First-principles data

Q: What does DFT-HSE06 give for Zn on the Al site (ZnAl) in triclinic In2AlSb3 (space group P1, #1) (1-in-6 replacement)?
A: The substitutional energy is -0.04 eV.

Q: What does DFT-HSE06 give for Bi on the Sn site (BiSn) (next to 2 Ag and 5 Au) in orthorhombic Au7AgIn6Sn2 (space group Pmm2, #25) (1-in-4 replacement)?
A: The electronic DOS in a window of about ±0.4 eV centered on the Fermi energy is 0.261 states/eV per atom.